First-principles data

Q: What does DFT (r2SCAN) give for orthorhombic Sc3Rh2Si3 (space group No. 63)?
A: The magnetization M is 0.00 μ_B/atom.

Task: estimate the DFT (r2SCAN) result for tetragonal aluminum antimonate (space group No. 82).
Answer: magnetization M 0.00 μ_B/atom

Task: estimate the hybrid DFT (HSE06) result for AgMg2F5 (space group Cmcm).
Answer: magnetization M 0.00 μ_B/atom

Task: estimate the DFT (r2SCAN) result for CaFe2O4-type strontium yttrium oxide.
Answer: magnetization M 0.00 μ_B/atom

Task: estimate the DFT (r2SCAN) result for chalcopyrite-type LiPN2.
Answer: magnetization M 0.00 μ_B/atom

Q: What does DFT (r2SCAN) give for half-Heusler MgNiSb (space group F-43m)?
A: The magnetization M is 0.00 μ_B/atom.

Q: What does DFT (r2SCAN) give for RaI2 (space group Fm-3m)?
A: The magnetization M is 0.00 μ_B/atom.

Measurements on Fe5Si3 (P63/mcm) find a saturation moment per atom of 0.606 μB (D8_8 (Mn5Si3 type), 0 K).
Q: What does DFT (r2SCAN) give for eta-Fe5Si3?
A: The magnetization M is 0.00 μ_B/atom.

Q: What does DFT (r2SCAN) give for orthorhombic Al5Si (space group No. 65)?
A: The magnetization M is 0.00 μ_B/atom.

Task: estimate the r2SCAN+U result for tetragonal Ba3Fe2O6 (space group No. 139).
Answer: magnetization M 0.00 μ_B/atom

Experimentally, FeCr2O4 (spinel, Fd-3m) has a saturation moment per atom of 0.11 μB.
Task: estimate the r2SCAN+U result for tetragonal iron chromite (space group No. 141).
Answer: magnetization M 0.29 μ_B/atom

Q: What does r2SCAN+U+rVV10 give for Sr4V4O11 (space group C2)?
A: The magnetization M is 0.00 μ_B/atom.

Q: What does r2SCAN+rVV10 give for monoclinic CaSbO2I (space group No. 11)?
A: The magnetization M is 0.00 μ_B/atom.

Task: estimate the DFT (r2SCAN) result for cubic potassium hexafluorogallate (space group No. 225).
Answer: magnetization M 0.00 μ_B/atom

Q: What does r2SCAN+rVV10 give for monoclinic Y(OH)2Cl (space group No. 11)?
A: The magnetization M is 0.00 μ_B/atom.

Task: estimate the r2SCAN+U+rVV10 result for orthorhombic YVO3 (space group No. 62).
Answer: magnetization M 0.40 μ_B/atom